| Compound | Symmetry | System | Theory | Remark | Result |
|---|---|---|---|---|---|
| MgY2Rh4P3 | C222 | Lu substituting for Y, 1 in 6 | r2SCAN+SOC | doubtful: it includes the strain energy of another functional's geometry | substitution energy 0.25 eV |
| FeAuZn | P4/nmm | Al substituting for Fe, 1 in 8 | vdW-DF-cx | doubtful: it includes the strain energy of another functional's geometry | substitution energy -0.74 eV |
| ordered Zn0.4Cd0.2Hg0.4Se0.4Te0.6 | No. 8 | - | PET-OMAD-S (machine-learned potential) | - | transverse speed of sound in a polycrystal 1.579 km/s; elastic Debye temperature 171.1 K |
| Bi2ScBa3O9 | No. 164 | - | r2SCAN+rVV10 | - | density of states within about 0.4 eV of the Fermi level 0.099 states/eV per atom |
| SnIrPtO6 | Cm | - | HSE06+D3(BJ) | doubtful: a missing or small moment may come from starting with too little spin, or none | calculated band gap 0.00 eV |
| FeCoGa | I4mm | - | MACE-MPA-0 (machine-learned potential) | - | elastic constant C44 110.5 GPa; Poisson's ratio (Hill average) 0.345; longitudinal speed of sound in a polycrystal 5.224 km/s; transverse speed of sound in a polycrystal 2.539 km/s; elastic Debye temperature 369.0 K |
| Y2ScInN4 | Pmm2 | - | PBEsol | - | formation energy -1.35 eV/atom |
| MoV3 | No. 63 | - | r2SCAN | - | lattice constant a 6.047 Å; lattice constant b 8.474 Å; lattice constant c 4.307 Å; density 7.486 g/cm³; mean distance to the nearest neighbour 2.560 Å; shortest distance between two atoms 2.554 Å |
| AlScY2O6 | No. 12 | P replacing O (3-fold site), 1 out of 36 | PBEsol0 | - | calculated gap between filled and empty levels 2.399 eV; net spin moment of the cell 1 μB; largest spin moment on one atom 0.391 μB |
| Cs2Rb2OAt2 | I4/mmm | (100) surface, 5.7 Å film | HSE06 | - | ionization energy 3.82 eV |
| ordered As2S1.5Te1.5 | No. 8 | 2D sheet, layer number N = 1 | r2SCAN+D3(BJ) | doubtful | ionization energy 6.16 eV |
| CsCl2 | No. 2 | neutral vacant Cl site (1-fold site), periodic cell with 30 atoms | HISS | doubtful | calculated widest gap near the Fermi level 3.020 eV |